Al5 Ni2 Ti1 (space group Cm) / DFT (PBEsol) / enthalpy of formation: -0.36 eV per atom
ScZnGa (space group P-62m) / DFT (r2SCAN) / enthalpy of formation: -0.49 eV per atom
RhIn2 (space group I4/mcm) / BLYP / enthalpy of formation: -0.25 eV per atom
Ag1 Hg1 Li1 S3 Sn1 Te1 (space group Cc) / PET-OMat-S (machine-learned potential) / enthalpy of formation: -0.38 eV per atom
F6 Ga1 Tl1 (space group R-3) / hybrid DFT (HSE06) / enthalpy of formation: -2.32 eV per atom
Ca1 Fe4 La1 Si4 (space group P4/mmm) / hybrid DFT (HSE06) / enthalpy of formation: -0.02 eV per atom
Fe3SiTe2 (space group P63/mmc) / hybrid DFT (HSE06) (remark: doubtful: it includes the strain energy of another functional's geometry) / enthalpy of formation: -0.10 eV per atom
metacinnabar (mercury sulfide) / PET-OMat-S+D3(BJ) (machine-learned potential) / enthalpy of formation: -0.19 eV per atom; vs experiment: formation enthalpy -53.6 kJ/mol, or -0.278 eV/atom (metacinnabar, 298.15 K)
As2 Cr1 Ni3 (space group Ibam) / DFT (PBEsol) / enthalpy of formation: -0.19 eV per atom
Cd1 Cl6 In2 Mg1 (space group R3) / hybrid DFT (HSE06) / enthalpy of formation: -1.27 eV per atom
Ni4 Sn1 U1 (space group F-43m) / MACE-MPA-0 (machine-learned potential) / enthalpy of formation: -0.22 eV per atom
C2 Mo1 Nb1 (space group P-6m2) / MACE-MPA-0 (machine-learned potential) / enthalpy of formation: -0.17 eV per atom
La1 Pd1 Sb2 (space group P4/nmm) / DFT (PBEsol) / enthalpy of formation: -0.91 eV per atom
Fe3 Pd4 Si1 (space group I4/mmm) / PET-OMat-S (machine-learned potential) (remark: not the ground state) / enthalpy of formation: -0.17 eV per atom
ScGaAl2N4 (space group Cm) / DFT (r2SCAN) / enthalpy of formation: -1.39 eV per atom
Co1 In2 Ni2 Pd1 (space group Cmmm) / DFT (PBEsol) / enthalpy of formation: 0.14 eV per atom
VHfS4 (space group I-4) / DFT (PBEsol) / enthalpy of formation: -0.84 eV per atom
Al8 Mn4 U1 (space group I4/mmm) / hybrid DFT (HSE06) (remark: doubtful: it includes the strain energy of another functional's geometry) / enthalpy of formation: -0.09 eV per atom
As2 Cu3 K1 Rb2 (space group R-3m) / DFT (r2SCAN) / enthalpy of formation: -0.36 eV per atom
PdFeO2 (space group R-3m) / RPA@r2SCAN (remark: doubtful: the result may owe much to the strain of another method's geometry) / enthalpy of formation: -1.05 eV per atom
Mo2 O6 W1 (space group C222) / DFT (PBEsol) / enthalpy of formation: -1.45 eV per atom
Ag1 Be1 Na1 Se4 Si1 (space group C2) / PET-OMat-S (machine-learned potential) / enthalpy of formation: -0.56 eV per atom
Cu4 Ge2 S3 Se3 (space group Pmm2), Pmm2 ordering, 56% unlike pairs / DFT (r2SCAN) / enthalpy of formation: -0.35 eV per atom
zinc diphosphide (space group R3m) / optPBE-vdW / enthalpy of formation: 0.18 eV per atom; vs experiment: ZnP2 (phase not stated): formation enthalpy -101.7 kJ/mol, or -0.3513 eV/atom (298 K, relative to white phosphorus)
Co2 Fe1 Ni1 Pd1 (space group P-1), P-1 ordering, 80% unlike pairs / PET-OMat-S (machine-learned potential) / enthalpy of formation: 0.02 eV per atom
Br2 Ca1 H4 O2 (space group C2/m) / DFT (PBEsol) / enthalpy of formation: -1.49 eV per atom
Cr7 V1 (space group P4/mmm) / OFR2 / enthalpy of formation: -0.01 eV per atom
Ba1 Mg2 Ni3 (space group P4/mmm) / hybrid DFT (HSE06) / enthalpy of formation: 0.12 eV per atom
As1 Cu3 Se4 (space group Pm) / PET-OMat-S (machine-learned potential) / enthalpy of formation: -0.10 eV per atom; vs experiment: As1 Cu3 Se4 (I-42m): formation enthalpy -157.2 kJ/mol (298 K, EMF)
C4 Mo1 Si2 Zr1 (space group P3m1) / DFT (r2SCAN) (remark: doubtful: it includes the strain energy of another functional's geometry) / enthalpy of formation: 0.00 eV per atom
S2 Se2 Te3 Zn7 (space group R3m) / DFT (PBEsol) / enthalpy of formation: -0.54 eV per atom
Ir3Ge (space group Fm-3m) / SevenNet-l3i5 (machine-learned potential) / enthalpy of formation: 0.16 eV per atom